Computed values

the Ti-doped Σ3(110) twist grain boundary in bcc molybdenum (one impurity atom per 0.84 nm²) was studied in GGA-PBEsol (remark: the same calculation in r2SCAN missed its lab check), where its solute segregation energy to the lowest-energy site from a substitutional site in bulk Mo (negative if bound) equals 0.12 eV.
Ni at the Mo(001)/TiN(001) coincidence interface (most open Mo site substituted (one solute per 0.79 nm²), 8:9 commensurate cells, misorientation 45°, TiN strains -0.7% and -0.7%) was studied in r²SCAN (remark: not checked against measurements; an idealized interface, with no sites tried inside the TiN), where its energy of the segregated solute minus that of the solute on a substitutional site in bulk Mo equals 0.15 eV.
Within r²SCAN, Ta segregant at the coincidence interface between Mo(110) and β-Si3N4(0001) (1.05 nm² of interface per solute atom, surface cell ratio 15:2, relative rotation 19.5°, residual Si3N4 strain 3.6% / 1.5%) (remark: not checked against measurements; an idealized interface, with no sites tried inside the Si3N4) is found to have a solute segregation energy to the lowest-energy site from a substitutional site in bulk Mo (negative if bound) of -0.42 eV.
Al at the Mo/SiO2 coincidence phase boundary, (110) plane of Mo against the O-terminated (0001) plane of α-quartz SiO2 (1.19 nm² of interface per solute atom, surface cell ratio 17:6, relative rotation 4.7°, residual SiO2 strain -0.9% / -4.3%) was studied in RPBE (remark: not checked against measurements; an idealized interface, with no sites tried inside the SiO2; the partner has distorted), where its solute segregation energy to the lowest-energy site from a substitutional site in bulk Mo (negative if bound) equals -0.69 eV.